Computed values

formula, space group, case, measured, theory, remark, result
ordered AgGaS0.5Se1.5, R3m, keeping the In2Ga2SSe3 lattice, -, rVV10, -, density of states N(E) averaged over approximately E_F ± 0.2 eV 0.798 states/eV per atom
ThSi2-type BaGe2, I4_1/amd, -, -, HSE06, -, density of states N(E) averaged over approximately E_F ± 0.2 eV 0.311 states/eV per atom
BaLa2YRu, P4/mmm, -, -, TPSS, -, density of states N(E) averaged over approximately E_F ± 0.2 eV 1.205 states/eV per atom
ZrTi3O2S2, P3m1, -, -, PBEsol, -, density of states N(E) averaged over approximately E_F ± 0.2 eV 0.673 states/eV per atom; modulus of rigidity (Hill average) 78.60 GPa; VRH Young's modulus 206.0 GPa; stiffness matrix element C11 251.5 GPa; stiffness matrix element C12 113.0 GPa; stiffness matrix element C13 161.4 GPa
Ag2Te, P6_3/mmc, -, -, r2SCAN, -, density of states N(E) averaged over approximately E_F ± 0.2 eV 0.141 states/eV per atom
Hf2ZrN, Immm, -, -, r2SCAN, -, density of states N(E) averaged over approximately E_F ± 0.2 eV 0.533 states/eV per atom; mean carrier speed at the Fermi energy 3.436 10⁵ m/s; intraband plasma frequency ω_p (isotropic average) 3.526 eV; orientation-averaged ρλ product 17.25 10⁻¹⁶ Ω m²
Ru2Ga3, I4/mmm, -, -, LDA, -, density of states N(E) averaged over approximately E_F ± 0.2 eV 0.445 states/eV per atom
SnPbGe2, Pmc2_1, -, -, HSE06, -, density of states N(E) averaged over approximately E_F ± 0.2 eV 0.041 states/eV per atom
SnNBr, P4/nmm, -, -, HSE06, doubtful, density of states N(E) averaged over approximately E_F ± 0.2 eV 0.301 states/eV per atom
Pb2CdSnTe4, P4mm, -0.8% biaxial strain in the (110) plane, -, r2SCAN+SOC, -, density of states N(E) averaged over approximately E_F ± 0.2 eV 0.087 states/eV per atom; total energy per atom referenced to zero strain 1.504 meV per atom; mean in-plane stress (negative in compression) -0.940 GPa
YZnSi, I4_1md, -, -, PBEsol, -, density of states N(E) averaged over approximately E_F ± 0.2 eV 0.432 states/eV per atom; modulus of rigidity (Hill average) 67.96 GPa; VRH Young's modulus 164.9 GPa; stiffness matrix element C11 170.9 GPa; stiffness matrix element C12 52.29 GPa; stiffness matrix element C13 51.01 GPa
TiFe2Co2Au, Imm2, -, -, rev-vdW-DF2, doubtful, density of states N(E) averaged over approximately E_F ± 0.2 eV 0.804 states/eV per atom; spin polarisation of the electronic states near the Fermi level -42.40 %; largest atomic spin magnetic moment 2.264 μB
χ-WCo3, -, -1% (0001) biaxial strain, -, r2SCAN+rVV10, -, density of states N(E) averaged over approximately E_F ± 0.2 eV 0.595 states/eV per atom; spin polarisation of the electronic states near the Fermi level 17.49 %; largest atomic spin magnetic moment 0.705 μB; total energy per atom referenced to zero strain 4.697 meV per atom; mean in-plane stress (negative in compression) -6.965 GPa
NbSiSb, P4/nmm, -, -, PBEsol, -, density of states N(E) averaged over approximately E_F ± 0.2 eV 0.177 states/eV per atom; modulus of rigidity (Hill average) 109.4 GPa; VRH Young's modulus 263.0 GPa; stiffness matrix element C11 266.7 GPa; stiffness matrix element C12 93.31 GPa; stiffness matrix element C13 81.89 GPa
Zr2WN3, P-3m1, -, -, r2SCAN, -, "density of states N(E) averaged over approximately E_F ± 0.2 eV 0.445 states/eV per atom; intraband plasma frequency ω_p (isotropic average) 7.167 eV; ħω_p,ab 7.244 eV; Drude plasma energy ħω_p along the c axis 7.011 eV; orientation-averaged ρλ product 7.157 10⁻¹⁶ Ω m²; product of resistivity and electron mean free path in the ab plane 6.621 10⁻¹⁶ Ω m²"
NbAu2, P6/mmm, pressurized to 12 GPa, -, PBEsol, -, density of states N(E) averaged over approximately E_F ± 0.2 eV 0.295 states/eV per atom; mean carrier speed at the Fermi energy 6.626 10⁵ m/s
L12 Ni3Fe, -, -, "ordered moment 2.97 μB (Cu3Au type, for Fe, ordered, neutron diffraction)", HSE12s, -, density of states N(E) averaged over approximately E_F ± 0.2 eV 0.144 states/eV per atom; spin polarisation of the electronic states near the Fermi level 47.97 %; largest atomic spin magnetic moment 3.675 μB
TiPt2Se6, P-3m1, pressurized to 8 GPa, -, GFN1-xTB (tight binding), -, density of states N(E) averaged over approximately E_F ± 0.2 eV 1.209 states/eV per atom
SrAgLaIn, P4mm, -, -, r2SCAN, -, "density of states N(E) averaged over approximately E_F ± 0.2 eV 0.729 states/eV per atom; intraband plasma frequency ω_p (isotropic average) 3.121 eV; ħω_p,ab 3.533 eV; Drude plasma energy ħω_p along the c axis 2.065 eV; orientation-averaged ρλ product 19.96 10⁻¹⁶ Ω m²; product of resistivity and electron mean free path in the ab plane 15.57 10⁻¹⁶ Ω m²"
LiPdGa2, Fm-3m, -, -, AM05, -, density of states N(E) averaged over approximately E_F ± 0.2 eV 0.225 states/eV per atom; mean carrier speed at the Fermi energy 10.68 10⁵ m/s
Mg5Ga, R32, -, -, r2SCAN, -, "density of states N(E) averaged over approximately E_F ± 0.2 eV 0.377 states/eV per atom; intraband plasma frequency ω_p (isotropic average) 6.183 eV; ħω_p,ab 5.889 eV; Drude plasma energy ħω_p along the c axis 6.734 eV; orientation-averaged ρλ product 12.73 10⁻¹⁶ Ω m²; product of resistivity and electron mean free path in the ab plane 13.93 10⁻¹⁶ Ω m²"
Ag8Ga, I4/mmm, -, -, r2SCAN, -, density of states N(E) averaged over approximately E_F ± 0.2 eV 0.270 states/eV per atom
HfZrTiTe6, P3m1, -, -, rev-vdW-DF2, -, density of states N(E) averaged over approximately E_F ± 0.2 eV 0.388 states/eV per atom
ZrZnIn2, P4/mmm, -, -, HSE06, -, density of states N(E) averaged over approximately E_F ± 0.2 eV 0.217 states/eV per atom; mean carrier speed at the Fermi energy 9.914 10⁵ m/s; modulus of rigidity (Hill average) 57.00 GPa; VRH Young's modulus 141.8 GPa; stiffness matrix element C11 166.0 GPa; stiffness matrix element C12 50.21 GPa